## 4H-SiC (P63mc), Ga on Si's site next to Ga on Si's site, in its lowest form at each charge
HSE06 results
remark: the spin is unsure; not checked against measurements
minimum principal component of the elastic dipole tensor for q = 0 (positive = expansive): -0.8 eV
P_2 (q = 0), elastic dipole tensor eigenvalue with P_1 ≤ P_2 ≤ P_3 (positive for expansion): 18.7 eV
highest principal component of the elastic dipole tensor, P_max (charge state 0, positive for expansion of the host): 18.9 eV

## hexagonal gallium mononitride, Sn–vacancy complex (SnGa–VN), charge-state-specific ground-state geometry
r²SCAN results
remark: not checked against measurements
minimum eigenvalue of the elastic dipole tensor P(q = +1), electron chemical potential at the VBM (positive for a defect that expands the host): 2.0 eV
intermediate principal value of the force dipole tensor (elastic dipole, positive for dilation of the crystal) in the +1 charge state, E_F at the valence band top: 5.4 eV
highest principal component of the elastic dipole tensor, P_max (charge state +1, Fermi level at the valence band maximum, positive for expansion of the host): 11.9 eV